| formula | space group | method | remark | result |
|---|---|---|---|---|
| Na3Ba4AgTe3SeF4 | Cm, no. 8 | r2SCAN+rVV10 | - | shear modulus μ 21 GPa; Young's modulus of elasticity 53 GPa |
| NaMoSeS(0 0 1) surface | P-1, no. 2 | r²SCAN | may be polar | surface energy per unit area 0.7 J m⁻² |
| ScZr11N16 | Cm, no. 8 | r²SCAN | - | average volume per atom 14 Å³/atom |
| TaNi5 | Cmmm, no. 65 | r²SCAN | - | rms group velocity of electrons at the Fermi energy 2.78 10⁵ m/s; plasma energy along the a direction 3.66 eV; plasma frequency for light polarized along b 2.90 eV; plasma energy along the c direction 3.88 eV |
| Hf4SiC2 | Cmcm, no. 63 | r²SCAN | - | total magnetic moment per atom 0.0 Bohr magnetons per atom |
| Sr2Pd2Pt(0 1 3) surface | Immm, no. 71 | r²SCAN | - | workfunction 3.0 eV |
| MgAl2Se4 | I-4, no. 82 | HSE06 | - | computed minimum direct band gap 3.78 eV; computed energy gap including spin-orbit interaction 3.65 eV |
| BaPt2Au3 | P6/mmm, no. 191 | r²SCAN | - | total magnetic moment per atom 0.0 Bohr magnetons per atom |
| Li2Mg22N7F25 | Amm2 | r2SCAN+rVV10 | - | formation enthalpy -2.9 eV per atom |
| Mg2ScAlO5(1 3 0) surface | Cmcm, no. 63 | r²SCAN | - | ionisation energy I at the semilocal level 5.76 eV; EA (semi-local DFT) 1.34 eV |
| HgZn2BeTe4(1 1 0) surface | I-42m, no. 121 | r2SCAN+rVV10 | - | surface energy per unit area 0.4 J m⁻² |
| MoB2S4 | R3, no. 146 | r2SCAN+rVV10 | - | average volume per atom 16 Å³/atom |
| HoTi31C31H | C2/m, no. 12 | r²SCAN | - | density ρ 5.09 g/cc; Fermi-level density of states 0.174 per eV per atom |
| CoCr3N4 | P4/mmm, no. 123 | r²SCAN | - | total magnetic moment per atom 0.0 Bohr magnetons per atom |
| Sr2Ca3CdO6 | Fddd, no. 70 | HSE06 | - | computed minimum direct band gap 4.54 eV; computed energy gap including spin-orbit interaction 4.36 eV |
| Cd5I8 | P2/m, no. 10 | r2SCAN+rVV10 | - | density ρ 5.37 g/cc; cohesive energy Ec 1.99 eV per atom |